Computed values

compound; space group; system; method; remark; result
monoclinic HfO2; P21/c; interstitial H next to interstitial N, net spin 1 μB at charge +1 and 0 μB at charge 0, in a metastable form at charge +1; HISS; "one charge is never the lowest (negative U); the host also self-traps holes; from an extrapolated curve; such barriers missed their lab check, and real ones can be far lower"; classical capture barrier from the configuration-coordinate curves (hole capture at charge 0) 0.02 eV
β-Si3N4; P63/m; Mn on Si's site, net spin 3 μB at charge 0 and 4 μB at charge -1; DFT (r2SCAN); "from an extrapolated curve; such barriers missed their lab check, and real ones can be far lower"; classical capture barrier from the configuration-coordinate curves (hole capture at charge -1) 0.18 eV